compound & symmetry & system & functional & remark & result \\
\hline
an isolated pair of neutral O and Au atoms & - & lowest electronic state found, relative to the separate atoms & scalar-relativistic LDA & not checked against measurements & two-body interaction energy at 0.2 Å separation 9857.9 eV; two-body interaction energy at 0.25 Å separation 6095.0 eV; two-body interaction energy at 0.3 Å separation 3942.2 eV; two-body interaction energy at 0.35 Å separation 2637.6 eV; two-body interaction energy at 0.4 Å separation 1833.1 eV; two-body interaction energy at 0.45 Å separation 1313.3 eV \\
interfacial F in the Ir(111)/Si$_3$N$_4$(0001) coincidence interface (beta polymorph of Si$_3$N$_4$) & - & area per solute 1.60 nm², supercell with 25:3 surface cells, rotation angle 30°, in-plane strains in Si$_3$N$_4$ of 3.2% and 3.2% & RPBE & not checked against measurements; an idealized interface, with no sites tried inside the Si3N4 & solute segregation energy to the lowest-energy site from a substitutional site in bulk Ir (negative if bound) -3.91 eV \\
antipolar Pbca HfO$_2$ co-doped with 12.5% Y and 6.25% Si on the cation sublattice and charge-compensated by 3.12% vacancies on the O sublattice & - & zero pressure, one Hf$_{26}$Y$_4$Si$_2$O$_{62}$ SQS & DFT-r2SCAN & not checked against measurements & shortest lattice parameter of the pseudocubic cell 5.041 Å; intermediate-length cell edge in the pseudocubic setting 5.073 Å; longest cell edge in the pseudocubic setting 5.270 Å \\
clean α-Al$_2$O$_3$(0001) surface & - & Cl atom (bonded to Mo; one of 2 alike) of intact adsorbed MoOCl4, adsorbate coverage of 0.73 per nm² & r2SCAN on r2SCAN+rVV10 geometries & partly dissociated, with a bond stretched by over 18%; a bond of the surface opens; less sure, as electrons probably drifted into a level that the hole pulls down; a charge-transfer final state, so the main line may lie higher & Bader charge on Cl in the core-hole state, including the charge of the hole 0.12 e; screening electrons gained by the adsorbate with the core hole (Bader count, which overstates charge transfer) 0.42 \\
process B(OH)$_2$(NHBH$_2$) + HF → BH$_2$(NH$_2$) + BF(OH)$_2$ in the aqueous phase & - & pure water as a continuum only, non-dissociated solutes at 1 mol/L & ωB97M-V/SMD//B3LYP-D4 & ωB97M-V favors borates' fluorination far too much, to judge by measurements; the continuum hydrates HF too weakly & ΔG of reaction (25 °C) -60.4 kJ mol⁻¹; electronic reaction energy ΔE -54.2 kJ mol⁻¹ \\
the gas-phase reaction GaH2(SiH3) → GaH + SiH4 & - & - & PBE0-D3(BJ) & not checked against measurements & single-step enthalpy barrier at 298 K 146.2 kJ mol⁻¹; single-step entropy of the transition state relative to the reactants at 298 K and 1 bar -16 J/(mol K) \\
gas-phase ion-pair formation e⁻ + BiPh → Bi⁺ + Ph⁻ + e⁻ & - & - & B2GP-PLYP-D3(BJ)//ωB97X-D3(BJ) & not checked against measurements; an atom's spin-orbit lowering may be too small & thermodynamic threshold (T = 0 K) 8.52 eV \\
Cu$_2$O & Pn-3m, No. 224 & Sr$_{\mathrm{Cu}}$ defect & DFT-HSE06 & spin-orbit coupling matters here, and is left out; a less sure level; may be too deep; this method missed its lab check & (+/0) thermodynamic transition level above the valence band edge 1.73 eV; (+/0) thermodynamic transition level below the conduction band edge 0.30 eV \\
amorphous InGaZnO4 & - & O atom (bonded to 3 Ga; 2.43 Å from the defect) at interstitial H (charge -1; as a hydroxyl; nearest metals In at 2.5 Å, Ga at 2.6 Å, Ga at 2.7 Å, In at 2.8 Å and Ga at 2.9 Å) & HSE06 on r2SCAN geometries & such values missed their lab check; a learned potential made the glass; metals trap two of the electrons, and in HSE06 such forms are almost never as stable as charge +1 & ¹⁷O QCC (C_Q) 5.11 MHz \\
[Ga(C$_2$O$_4$)(H$_2$O)$_4$]⁺ dissolved in water & - & octahedral, singlet, ligand bound by 2 carboxyl O; ligand, in any protonation state: oxalate & ωB97M-V/SMD//B3LYP-D4 with no outer waters & - & orbital energy of the HOMO -10.238 eV; ε$_{LUMO}$ (orbital may be diffuse) 0.292 eV; Gibbs energy of solvation in a continuum solvent -615.8 kJ mol⁻¹; magnitude of the dipole moment with the center of mass as origin 30.27 D \\
gas-phase reaction SiH2(NHtBu)2 + H2O → SiH2(NHtBu)(OH) + tBuNH2 & - & - & PBE0-D3(BJ) & not checked against measurements; the barrier from the reactants' complex may be much higher & enthalpy of activation at 298 K (one step, relative to separated reactants) 63.4 kJ mol⁻¹; activation entropy at 298 K and 1 bar for a single step, relative to separated reactants -159 J/(mol K) \\
Si-terminated bare CoSi$_2$(111) surface (outermost trilayer Si-Co-Si) & - & N atom (in C8H24N4Ta; bonded to 2 C and Ta; one of 3 alike) of reacted Ta(NMe2)5 (split into C8H24N4Ta (on Co and Si) and C2H6N (on Si)), adsorbate coverage of 0.91 per nm² & RPBE ΔSCF on r2SCAN+rVV10 geometries & not checked against measurements; other products may be lower & N 1s core-level shift with respect to the mean of the nonequivalent N sites bound to 2 C and Ta in gaseous PDMAT after adding the adsorbate-free surface's work function 0.29 eV \\